Simulation summary

[PET-OMat-S (machine-learned potential)] cubic SnSi2 (space group Fm-3m, No. 225), external pressure of 3 GPa: relative enthalpy ΔH vs. the Imma polymorph = 593.3 meV/atom
[PET-OMAD-S (machine-learned potential)] cubic AlLaO3, external pressure of 2 GPa: relative enthalpy ΔH vs. the Imma polymorph = 3.170 meV/atom